{"formula": "ordered AlTe0.25Se0.5S0.25", "sg": "P3m1, No. 156", "case": "in the unit cell of Ga4TeSe2S", "xc": "PBE+D3(BJ)", "reciprocal of the direction-averaged inverse hole effective mass [m_e]": 0.322, "G_VRH [GPa]": 20.70, "Young's modulus (Voigt–Reuss–Hill average) [GPa]": 51.70, "single-crystal elastic constant C11 [GPa]": 86.33, "single-crystal elastic constant C12 [GPa]": 23.04}
{"formula": "ordered Ga0.5Al0.5As0.5Sb0.5", "sg": "P3m1, No. 156", "xc": "PET-OMAD-S (machine-learned potential)", "remark": "without LO-TO splitting", "highest-frequency Γ mode without LO–TO splitting [1/cm]": 343}
{"formula": "MgAg2", "sg": "P63/mmc", "xc": "DFT (PBE)", "density of states N(E) averaged over approximately E_F ± 0.4 eV [states/eV per atom]": 0.382, "total-energy difference E − E_C2/m [meV atom⁻¹]": 45.80}
{"formula": "ordered Cd0.5Hg0.5ClBr", "sg": "P2_1/m, No. 11", "case": "[010] axis strained by +1.6%, remaining dimensions unchanged", "xc": "PBE+D3(BJ)", "remark": "doubtful", "reciprocal of the direction-averaged inverse hole effective mass [m_e]": 1.269}
{"formula": "KLiTa2O6", "sg": "Pmm2", "xc": "MACE-MPA-0 (machine-learned potential)", "lowest Γ-point phonon frequency excluding acoustic modes (imaginary reported as negative) [1/cm]": 71.66}
{"formula": "Ga2AlP2Sb", "sg": "Imm2, No. 44", "case": "under biaxial strain of -2.25% in the (001) plane, other dimensions fixed", "xc": "GLLB-SC", "computed band-gap energy [eV]": 1.47}
{"formula": "calcium ruthenium oxide (Ca2RuO4)", "sg": "I4/mmm, No. 139", "xc": "DFT (PBE)", "total magnetic moment per atom [μB per atom]": 0.04}
{"formula": "YCd4BiO4", "sg": "P4/mmm", "xc": "r2SCAN meta-GGA", "G_VRH [GPa]": 28.59, "Young's modulus (Voigt–Reuss–Hill average) [GPa]": 76.93, "single-crystal elastic constant C11 [GPa]": 124.8, "single-crystal elastic constant C12 [GPa]": 87.06, "single-crystal elastic constant C13 [GPa]": 54.05, "single-crystal elastic constant C33 [GPa]": 115.4}